Crystal, Symmetry, System, Theory, Remark, Result
"amorphous SiO2 of ordinary density, built by bond switching", -, "one HF molecule, at one cell's lowest site, centred 2.63 Å from the nearest atom of the undisturbed glass, closest contact H to O 1.70 Å", rev-vdW-DF2 on r²SCAN+rVV10 geometries, not checked against measurements; the glass is a bond-switching model, incorporation energy relative to the isolated gas species (negative if bound) -0.50 eV
TaC (tantalum carbide), "Fm-3m, No. 225", In substituting for C (In_{C}), PBEsol on r²SCAN geometries, not checked against measurements, dissolution energy of In with bulk In and diamond as reference states 8.14 eV
vitreous Ga2O3, -, "one Kr atom, at one cell's lowest site, centred 1.38 Å from the nearest atom of the undisturbed glass, closest contact Kr to O 2.78 Å", rev-vdW-DF2 on r²SCAN+rVV10 geometries, not checked against measurements; a learned potential made the glass; bonds of the glass change, incorporation energy relative to the isolated gas species (negative if bound) 1.08 eV
Al3Ru2, "I4/mmm, No. 139", "W substituting for Al (W_{Al}), the lowest of the inequivalent sites", PBEsol on r²SCAN geometries, not checked against measurements, "W impurity formation energy, referenced to bulk W and bulk Al 0.90 eV"
IrO2 (iridium oxide), "P42/mnm, No. 136", interstitial Os (Os_{i}), RPBE on r²SCAN geometries, not checked against measurements; it pushes an atom of Ir off its site, heat of solution of Os from bulk osmium 5.59 eV
Ni atom dissolved interstitially in amorphous Si2N2O, -, "charge -1, Fermi level at mid-gap, mean over cells' lowest sites", r²SCAN+rVV10 on r²SCAN geometries, not checked against measurements; a learned potential made the glass; the guest binds to a flaw of the glass in some cells, insertion energy relative to bulk Ni 2.03 eV; insertion energy relative to an isolated Ni atom -2.82 eV
vitreous Ta3N5, -, "one Ar atom, at one cell's lowest site, centred 2.82 Å from the nearest atom of the undisturbed glass, closest contact Ar to N 2.90 Å", PBE0-D3(BJ) on r²SCAN+rVV10 geometries, not checked against measurements; a learned potential made the glass, incorporation energy relative to the isolated gas species (negative if bound) 0.06 eV
Rh (rhodium), "Fm-3m, No. 225", Sc substitutional (Sc_{Rh}), RPBE on r²SCAN geometries, not checked against measurements, heat of solution of Sc from bulk scandium -2.03 eV
vitreous GeSe2, -, "one Ne atom, at one cell's lowest site, centred 3.36 Å from the nearest atom of the undisturbed glass, closest contact Ne to Se 3.37 Å", r²SCAN+rVV10, not checked against measurements; a learned potential made the glass, incorporation energy relative to the isolated gas species (negative if bound) -0.13 eV; E_sol(with ZPE) − E_sol(without ZPE) 0.01 eV
AlTi2N, "P63/mmc, No. 194", "B bound to the Al vacancy, B next to 6 Al and 6 Ti, including the vacancy's formation, B taken from α-rhombohedral B, removed Al referred to the pure element", DFT-r2SCAN, not checked against measurements, heat of solution without zero-point correction 2.31 eV
ZrSi2, Cmcm, "Zn on Zr's site, rich limits set by the pure elements or spontaneous vacancies, ignoring other compounds", PBEsol on r²SCAN geometries, not checked against measurements, "solution energy of Zn under Zr-rich conditions, relative to bulk Zn 4.22 eV; solution energy of Zn under Si-rich conditions, relative to bulk Zn 1.94 eV"
Nb2N, P-31m, "F trapped at a vacancy of N, the lowest of the inequivalent N sites, F next to 6 Nb, including the vacancy's formation, F taken from F2 gas, removed N referred to the pure element", RPBE on rescaled r²SCAN geometries, not checked against measurements, heat of solution without zero-point correction 1.92 eV; heat of solution with the ZPE correction calculated in r2SCAN 1.94 eV
Rh atom dissolved interstitially in amorphous TeO2, -, "charge 0, mean over cells' lowest sites", r²SCAN+rVV10 on r²SCAN geometries, not checked against measurements; a learned potential made the glass, insertion energy relative to bulk Rh 1.17 eV; insertion energy relative to an isolated Rh atom -4.62 eV
ZrB2 (zirconium diboride), "P6/mmm, No. 191", "Au substituting for Zr (Au_{Zr}), rich limits set by the pure elements or spontaneous vacancies, ignoring other compounds", optB86b-vdW on r²SCAN geometries, not checked against measurements; may not be converged with the cell's size, "solution energy of Au under Zr-rich conditions, relative to bulk Au 6.53 eV; solution energy of Au under B-rich conditions, relative to bulk Au 3.37 eV"
Bi atom dissolved interstitially in amorphous La2O3, -, "charge +1, Fermi level at mid-gap, mean over cells' lowest sites", DD-PBE0 on r²SCAN geometries, not checked against measurements; a learned potential made the glass; the glass settled further in some cells; this method may prefer other sites, insertion energy relative to an isolated Bi atom -2.27 eV
an extra Ga atom in amorphous SiO2 with one OH group to six Si, -, "charge +1, Fermi level at mid-gap, mean over cells' lowest sites", PBEsol on r²SCAN geometries, not checked against measurements; the glass is a bond-switching model, insertion energy relative to bulk Ga 0.62 eV; insertion energy relative to an isolated Ga atom -2.45 eV